CdSe [F-43m], in tension along [110], other stresses relaxed by r2SCAN => d(Cd–Se) of the most stretched bond at tensile strain ε = 12.5% 2.729 Å, d(Cd–Se) of the most stretched bond at tensile strain ε = 15% 2.749 Å, d(Cd–Se) of the most stretched bond at tensile strain ε = 17.5% 2.767 Å, d(Cd–Se) of the most stretched bond at tensile strain ε = 20% 2.783 Å, d(Cd–Se) of the most stretched bond at tensile strain ε = 22.5% 2.798 Å